{"compound": "Cs2KScCl6", "space_group": "R3", "method": "r2SCAN+rVV10", "net spin moment [Bohr magnetons per atom]": 0.0}
{"compound": "orthorhombic Zn₅Au₄Ir", "space_group": "Amm2, orthorhombic", "method": "r²SCAN", "volume [A^3/atom]": 15}
{"compound": "Heusler GaTaRu₂", "method": "PBE", "bulk modulus B [GPa]": 243}
{"compound": "iridarsenite (IrAs₂)", "space_group": "P2₁/c, monoclinic", "method": "r2SCAN+rVV10", "net spin moment [Bohr magnetons per atom]": 0.0}
{"compound": "tetragonal CuMnP", "space_group": "P4₂/mmc, tetragonal", "system": "element: Mn", "method": "PBEsol+U+V", "average linear-response Hubbard U [eV]": 5.55, "metal–ligand Hubbard ⟨V⟩ (LR) [eV]": 0.42, "d-projected weight at the valence-band maximum (VBM) within PBEsol+U+V [%]": 54}
{"compound": "Pb2LuSbO6", "space_group": "C2", "method": "r2SCAN+rVV10", "volume [A^3/atom]": 14}
{"compound": "orthorhombic HfCs₂Te₂Se", "space_group": "C222₁, orthorhombic", "method": "r²SCAN", "volume [A^3/atom]": 43}
{"compound": "hexagonal AgZr₃Sc₂Sb₃", "space_group": "P6₃/mcm, hexagonal", "method": "PBE", "maximum magnetic moment on an individual atom [μ_B]": 0.24, "volume magnetization μ_0M [T]": 0.00, "Fermi-level spin polarization magnitude [%]": 0.0, "energy of the lowest non-ferromagnetic order relative to the ferromagnetic state [meV per magnetic atom]": -3}
{"compound": "triclinic AuFeF₆", "space_group": "P-1, triclinic", "method": "r2SCAN+U", "calculated E_g [eV]": 1.6}
{"compound": "cubic Al₆CoEu₂", "space_group": "Fm-3m, cubic", "method": "PBE", "volume [A^3/atom]": 19}
{"compound": "tetragonal Mn₂KSbTe", "space_group": "I4mm, tetragonal", "method": "r2SCAN+rVV10", "formation energy [eV/atom]": -0.6}
{"compound": "monoclinic NbTiKO₅", "space_group": "P2₁/m, monoclinic", "method": "r²SCAN", "volume [A^3/atom]": 15}
{"compound": "Pb2MgTeO6", "space_group": "R-3", "method": "HSE06", "calculated E_g [eV]": 4.0}
{"compound": "tetragonal TiNaAs", "space_group": "P4/nmm, tetragonal", "method": "r²SCAN", "volume [A^3/atom]": 21}
{"compound": "monoclinic MnCuSrF₇", "space_group": "C2/c, monoclinic", "method": "HSE06", "calculated smallest direct band-gap energy E_g,dir [eV]": 2.86}
{"compound": "monoclinic V₂CuNa₂F₁₄", "space_group": "C2, monoclinic", "method": "r2SCAN+U+rVV10", "formation energy [eV/atom]": -2.7}
{"compound": "cubic PtRuMn₂", "space_group": "Fm-3m, cubic", "method": "r²SCAN", "volumetric mass density [g/cm^3]": 11.90, "E_coh [eV/atom]": 4.98}
{"compound": "CsTaSe3", "space_group": "Pnma", "method": "r2SCAN+rVV10", "volumetric mass density [g/cm^3]": 6.17, "formation energy with respect to competing phases [meV atom⁻¹]": 63, "E_coh [eV/atom]": 4.56}
{"compound": "trigonal Bi₅Pr₄Li₂Rb₄", "space_group": "P-3m1, trigonal", "method": "r²SCAN", "volume [A^3/atom]": 44}
{"compound": "hexagonal Ga₂Mn₆ScGe₄", "space_group": "P6/mmm, hexagonal", "method": "r²SCAN", "formation energy [eV/atom]": -0.3}
{"compound": "tetragonal GaW₄VB₂", "space_group": "I4/mcm, tetragonal", "method": "r²SCAN", "rigidity modulus [GPa]": 171, "Young's modulus of elasticity [GPa]": 431}
{"compound": "rhombohedral GaNi₃NaO₅", "space_group": "R3m, rhombohedral", "method": "r²SCAN", "volumetric mass density [g/cm^3]": 5.97, "formation energy with respect to competing phases [meV atom⁻¹]": 98, "E_coh [eV/atom]": 4.63, "N(E_F) [per eV per atom]": 0.01}
{"compound": "YAlTeO6", "space_group": "P312", "method": "PBEsol, at 300 K with vibrations", "PBEsol volume at room temperature including vibrational effects [A^3/atom]": 11.95}
{"compound": "LiZn2AlS4", "space_group": "I-4", "method": "G0W0 with the Wannier-Mott model (from r2SCAN)", "remark": "with the Wannier-Mott model standing in for that equation", "calculated E_g^opt (G0W0+BSE) [eV]": 4.60}